Q: What does MS2 give for trigonal Hg₃Cd₅S₇Se in #156 (in the Hg₃Zn₅S₇Se lattice)?
A: The calculated minimum direct energy gap is 0.522 eV.

Task: estimate the GGA-PBEsol result for tetragonal USnO₄ in #141 (remark: doubtful: the gap is so narrow that the bands may be inverted).
Answer: effective mass of electrons 6.66 m_e

Task: estimate the r2SCAN meta-GGA result for orthorhombic Cu₁₀Au₂In₃Bi in #47 (in the Pd₁₀Au₂In₃Bi lattice).
Answer: density of states within about 0.4 eV of the Fermi energy 0.315 states/eV per atom

Task: estimate the PET-OMat-S+D3(BJ) (machine-learned potential) result for rhombohedral Ca₄MgTe₅ in #166 (at 6 GPa).
Answer: volume 26.8 Å^3/atom